DFT results

Crystal, Symmetry, Case, Theory, Remark, Result
InGaZnO4, P2/m, "Hf on In's site next to a vacancy of Ga, with its cations ordered, on the In site with 6 O neighbours at a mean 2.19 Å, net spin 3 μB at charge +3 and 2 μB at charge +2", HISS, the same atoms are lower as another defect; the spin is unsure; an unsure charge correction, "mass-weighted structural difference ΔQ = (Σ mi ΔR_i²)^½ between charge states +3 and +2 3.84 amu^½ Å; max. atomic displacement, +3/+2 0.28 Å"
bare Pd(100), -, "removal of one surface atom as Pd(g), 1.21 nm² cell", RPBE//r2SCAN+rVV10, not checked against measurements; an upper bound; its electronic state is in doubt; r2SCAN+rVV10's magnetism here may be an artefact, "energy of removal at the most favourable site found, using surface ligands where any are needed 3.61 eV"
antiferrodistortive SrTiO₃, -, "vanadium incorporated on the Ti sublattice, net spin 0 μB at charge +1 and 1 μB at charge 0", DD-r2SCAN, "depends on the cell's size; may include a distortion of the host itself; from an extrapolated curve; such barriers missed their lab check, and real ones can be far lower", "classical electron-capture energy barrier from the crossing of the configuration-coordinate curves, initial charge +1 0.07 eV"
"bare Ru(101̄0) following hydrogen adsorption, 2.2 × 10¹⁴ cm⁻² H added", -, "reaction 1/2 H2(g) → H(surface), 0.92 nm² cell", RPBE//r2SCAN+rVV10, r2SCAN+rVV10 missed its lab check; its electronic state is in doubt; r2SCAN+rVV10's magnetism here may be an artefact, mean reaction energy between zero coverage and this coverage -0.42 eV; ΔEr averaged over the coverage interval starting at 1.1 nm⁻² and ending at this coverage -0.43 eV
amorphous In-Ga-Zn oxide (In:Ga:Zn = 3:1:1), -, "O atom (bonded to 2 In and 2 Ga at 1.99 to 2.32 Å), defect-free, quenched sample 8", r2SCAN with semicore states, such values missed their lab check; a learned potential made the glass, nuclear quadrupole coupling constant C_Q of ¹⁷O -2.41 MHz
diffusion of the pair of substitutional Sn and a vacancy on Si sites along the (114)[1-10] symmetric tilt grain boundary in C11b MoSi2, -, -, r²SCAN, "not checked against measurements; may be too low, as the bulk's cell is small", segregation energy relative to the same defect in bulk MoSi₂ (negative = favourable) -3.91 eV
rhombohedral O6 Pb2 Ti1 Zr1, "R3m, rhombohedral", point defect Al(Ti), HSE, the host's gap is unsure; not checked against measurements, (+1/−1) level relative to the valence band maximum 0.33 eV
"Zn₂SnO₄ (P₄₁₂₂), with 12.5% of Zn replaced by Mo (3.1 × 10^21 cm^-3)", -, "periodic array of neutral dopants, site beside 6 O, at the undoped r2SCAN lattice, no spin-orbit coupling", r²SCAN, not checked against measurements; the valence band edge is ill-defined, doping-induced valence-band-edge shift ΔEv for the lowest split component (minority spin) -0.108 eV; spectral weight of the lowest sublevel of the split VB edge for minority spin 48 %; energy of the second-lowest minority-spin VBM-derived level relative to the undoped VBM 0.029 eV; minority-spin spectral weight of the second-lowest level of the split valence band edge 26 %
Re at the coincidence interface of Mo(110) with two sheets of graphene, -, "one solute atom per 1.12 nm², matched at 16:22 surface cells, rotated by 6.2°, graphene strained by -0.1% and -2.6%", RPBE+D4, "not checked against measurements; an idealized interface, with no sites tried inside the graphene; its dispersion energy is unsure; its electronic state is unsure", solute segregation energy to the lowest-energy site from a substitutional site in bulk Mo (negative if bound) -0.01 eV
Cd-doped wurtzite ZnO with Cd on 25% of cation sites, -, "(0001) film at -3% biaxial strain, one quasi-random Zn36Cd12O48 cell, lowest unconstrained path found for polarization reversal in 48 formula units", GGA-PBEsol, not checked against measurements, "transition-state energy for polarization switching, relative to the initial polar state 62.3 meV per formula unit"
monoclinic HfO₂, -, "Ca(Hf)-N(O) pair, charge +2, spin 1/2, on the O site with 3 Hf at a mean 2.08 Å, about C1 symmetry, nucleus: O with 1 N at 1.36 Å, 2 Hf at 2.12 to 2.40 Å and 1 Ca at 2.29 Å, 1.36 Å from the atom with the most spin", PBEsol on HSE06 geometries, -, ¹⁷O A_iso -5.70 MHz; anisotropic part b of the ¹⁷O hyperfine interaction (A∥ = a_iso + 2b) -22.5 MHz; ¹⁷O quadrupolar coupling constant CQ -10.2 MHz; Voronoi spin population of the atom 0.130 electrons
wurtzite ZnO, "P6₃mc, hexagonal", "point defect Mo(Zn), charge +2, spin 1, about C3v symmetry, nucleus: Zn with 4 O at 1.92 to 2.13 Å, 3.05 Å from the atom with the most spin, mean of 3 alike", HSE, the isotropic part lacks core polarization, ⁶⁷Zn isotropic hyperfine interaction A_iso 9.76 MHz; Zn-67 anisotropic HFCC A_dip (A∥ = A_iso + 2A_dip) 0.24 MHz
reaction AlH3(N(CH3)3)* → AlH3* + N(CH3)3* on Ir(111) precovered with 1.9 hfac per nm², -, "1.61 nm² cell, hfac: hexafluoroacetylacetonate", harmonic transition-state theory on rev-vdW-DF2, "this method missed its lab check on clean surfaces' barriers; it may split as it lands; the barrier may be too high, as the path starts above the reactants' lowest state; only an estimate, as no saddle converged; may be too fast, as any rise to the separated fragments isn't counted; further bonds break past the saddle", lg(k_fwd/s⁻¹) at 200 °C -11.5; lg(k_fwd/s⁻¹) at 300 °C -7.2; lg(k_fwd/s⁻¹) at 400 °C -4.1
monoclinic Co2 Pd1 Se12 Ta4, "C2/m, monoclinic", "r2SCAN structure, axes b < a < c", r2SCAN + Boltzmann transport with a constant relaxation time, "this method missed its lab check on Hall coefficients for a constant mean free path; without dispersion, so weakly bound layers or chains may lie too far apart; its Fermi surface is small, so slight doping could change this greatly; may not be converged; so anisotropic that a polycrystal's value can lie far from the mean; numerically unsure, as it hardly conducts in one direction", "ordinary Hall coefficient R0 in the weak-field limit at 295 K, averaged over directions (negative for electron-like carriers) -217 ×10⁻¹⁰ m³/C"
bare (111)-oriented aluminum surface, -, "surface Al atom (bonded to 9 Al, and to Co of the adsorbate; 0.1 Å above the adsorbate-free surface's top heavy atom) beside the adsorbed product of the step CoCp2 → Co(C5H5)* + C5H5*, coverage 0.91 per nm²", r2SCAN+rVV10, the product may have lower forms, min. Al-Al bond distance 2.81 Å; Al-Al bond length (max) 2.96 Å; Al(surface)-Co(adsorbate) bond distance 2.52 Å
reaction of SiH₃CH₃ with H₂ to form SiH₄ and CH₄ in the gas phase, -, -, ωB97X-D3(BJ), -, "reaction entropy ΔSr (298 K, 1 bar) 5.4 J/(mol K); ΔZPVE from reactants to products 12.6 kJ/mol"
planar-constrained hexagonal h-AlN with 16.7% of the cations replaced by Mg and 16.7% by Hf, -, "clamped to the wurtzite phase's (0001) plane at +2% biaxial strain, one quasi-random Al32Mg8Hf8N48 cell", r2SCAN+rVV10, not checked against measurements, energy relative to the wz film 134.2 meV per formula unit
θ-Al2O3, C2/m, "Mg on Al's site, charge +1, spin 1, on the Al site with 6 O at a mean 1.93 Å, about Cs symmetry, nucleus: Al with 6 O at 1.87 to 1.97 Å, 1.97 Å from the atom with the most spin, mean of 2 alike", DD-PBE0 on HSE06 geometries, the isotropic part lacks core polarization, isotropic ²⁷Al HFCC -7.69 MHz; axial part b of the aluminum-27 hyperfine interaction (A∥ = A_iso + 2b) 0.63 MHz
"V_O near the SiO₂/Si₀.₅Ge₀.₅(001) interface, Si₀.₅Ge₀.₅ strained to Si", -, "0.9 Å into the Si0.5Ge0.5 from interface 1, total charge 0, reaction: Si-Si + HF → Si-F + H-Si", r²SCAN, one path at one site in one model; not checked against measurements, "apparent activation energy relative to the separated neutral site and gas-phase HF 0.72 eV; final-state energy on the reaction path, measured from the unreacted neutral site and isolated HF -1.71 eV"
undercoordinated As with two Ga neighbours and one As neighbour near the Al₂O₃/GaAs(001) interface with an As-terminated GaAs, -, "1.6 Å into the GaAs from interface 2, the lower As-terminated (001) face of GaAs against Al2O3, total charge 0, reaction: As-H + H′2 → As-H′ + HH′", HISS, "one path at one site in one model; an end point may not be fully relaxed; more than one step, with one saddle converged; not checked against measurements", transition-state energy relative to the isolated neutral passivated site and gas-phase H₂ 1.23 eV
diamond cubic Si, "Fd3̄m, cubic", "S(Si)-Niᵢ pair, in its lowest form at each charge", DD-r2SCAN, -, "(+2/+1) level relative to the valence band maximum 0.39 eV; d(ET − EV)/dp, +2/+1 level -5 meV/GPa; pressure coefficient of the depth of the (+2/+1) charge transition level below the conduction band edge -12 meV/GPa"
NH₂-treated C dangling bond (Si3 back-bonded) near the SiO₂/4H-SiC interface on the polar faces, -, "1.0 Å into the 4H-SiC from interface 2, the C face, (000-1), of 4H-SiC against SiO2", r²SCAN, "one site in one model; the site was built around H, so may be tight; a lower structure may be missing; its depth differs with its charge; not checked against measurements", Eb (positive if bound) relative to an isolated NH₂ radical at fixed charge 0 2.31 eV; binding energy (positive if bound) relative to a free NH2 radical (Fermi level at the VBM of 4H-SiC) 2.60 eV; binding energy (positive if bound) relative to a free NH2 radical (Fermi level at mid-gap of 4H-SiC) 2.31 eV; binding energy (positive if bound) relative to a free NH2 radical (Fermi level at the CBM of 4H-SiC) 1.08 eV
bare (111)-oriented copper surface, -, "N atom (bonded to 2 C and Ti; N-C 1.45 Å, N-Ti 1.94 Å) of intact adsorbed Ti(NMe2)4, coverage 0.67 per nm²", r2SCAN+rVV10, -, height z (z = 0 at the top heavy atom of the adsorbate-free surface) 4.8 Å
CHC* → CH* + C* on aluminum/copper-terminated θ-CuAl₂(101), -, -, harmonic transition-state theory on RPBE//rev-vdW-DF2, the saddle has no imaginary mode on a rigid slab; the surface itself rearranges, lg(k_fwd/s⁻¹) at 200 °C 1.2; lg(k_fwd/s⁻¹) at 300 °C 3.3; lg(k_fwd/s⁻¹) at 400 °C 4.8